DFT results

non-polar orthorhombic (Pbcn) HfO2 with Sr on 3.12% of the cation sites, compensating vacancies on 1.56% of the O sites and uncompensated vacancies on 3.12% of the O sites, fully relaxed Hf31SrO61 supercell, one special quasi-random structure | r2SCAN+rVV10 (remark: not checked against measurements; an electronic state is unsure) | short lattice constant of the pseudocubic cell 4.938 Å | intermediate pseudocubic lattice parameter 5.189 Å | long-axis lattice parameter of the pseudocubic cell 5.651 Å
tetragonal (P42/nmc) HfO2 co-doped with 12.5 at.% Y and 6.25 at.% Mo (cation basis), fully relaxed Hf26Y4Mo2O64 supercell, one special quasi-random structure | HSE (remark: not checked against measurements; the tetragonal cell is distorted, and is tetragonal only on average) | short lattice constant of the pseudocubic cell 5.092 Å | intermediate pseudocubic lattice parameter 5.116 Å | long-axis lattice parameter of the pseudocubic cell 5.206 Å
antipolar orthorhombic (Pbca) Hf0.5Zr0.5O2 with Al on 6.25% of the cation sites and Ta on 6.25% of the cation sites, clamped to the polar phase's (001) plane at -2% biaxial strain, in its own lowest orientation, one quasi-random Hf14Zr14Al2Ta2O64 cell | GGA-PBEsol (remark: not checked against measurements) | short lattice constant of the pseudocubic cell 4.896 Å | intermediate pseudocubic lattice parameter 5.138 Å | long-axis lattice parameter of the pseudocubic cell 5.202 Å
calcium-doped ZrO2 in the polar Pca2_1 phase, Ca on 6.25% of cation sites with compensating V_O on 3.12% of O sites, in-plane cell vectors of the polar phase's (001) plane scaled by -2% biaxial strain, own orientation of lowest energy, one special quasi-random Zr30Ca2O62 cell | r2SCAN+rVV10 (remark: not checked against measurements) | short lattice constant of the pseudocubic cell 4.989 Å | intermediate pseudocubic lattice parameter 5.116 Å | long-axis lattice parameter of the pseudocubic cell 5.288 Å
Ge-doped orthorhombic Pbcn Hf0.75Zr0.25O2 with 3.12% of cation sites doped, fully relaxed Hf23Zr8GeO64 supercell, one special quasi-random structure | GGA-PBEsol (remark: not checked against measurements) | short lattice constant of the pseudocubic cell 4.915 Å | intermediate pseudocubic lattice parameter 5.183 Å | long-axis lattice parameter of the pseudocubic cell 5.685 Å
Hf0.5Zr0.5O2 in the polar orthorhombic phase (space group Pca2_1, No. 29) with uncompensated V_O on 1.56% of O sites, in-plane cell vectors of the polar phase's (001) plane scaled by +2% biaxial strain, own orientation of lowest energy, one special quasi-random Hf16Zr16O63 cell | GGA-PBEsol (remark: not checked against measurements) | short lattice constant of the pseudocubic cell 4.968 Å | intermediate pseudocubic lattice parameter 5.135 Å | long-axis lattice parameter of the pseudocubic cell 5.345 Å
antipolar orthorhombic (Pbca) HfO2 with Gd on 6.25% of the cation sites and compensating vacancies on 1.56% of the O sites, clamped to the polar phase's (111) plane at +2% biaxial strain, in its own lowest orientation, one quasi-random Hf30Gd2O63 cell | DFT-LDA (remark: not checked against measurements) | short lattice constant of the pseudocubic cell 5.050 Å | intermediate pseudocubic lattice parameter 5.064 Å | long-axis lattice parameter of the pseudocubic cell 5.219 Å
Mg-doped monoclinic ZrO2 (P21/c) with 3.12% of cation sites doped, charge-compensating O vacancies on 1.56% of O sites and uncompensated O vacancies on a further 3.12%, fully relaxed Zr31MgO61 supercell, one special quasi-random structure | DFT-LDA (remark: not checked against measurements) | short lattice constant of the pseudocubic cell 5.091 Å | intermediate pseudocubic lattice parameter 5.156 Å | long-axis lattice parameter of the pseudocubic cell 5.243 Å
polar orthorhombic (Pca21) HfO2 with Ba on 6.25% of the cation sites and compensating vacancies on 3.12% of the O sites, clamped to the polar phase's (001) plane at +2% biaxial strain, in its own lowest orientation, one quasi-random Hf30Ba2O62 cell | r²SCAN (remark: not checked against measurements) | short lattice constant of the pseudocubic cell 4.995 Å | intermediate pseudocubic lattice parameter 5.130 Å | long-axis lattice parameter of the pseudocubic cell 5.401 Å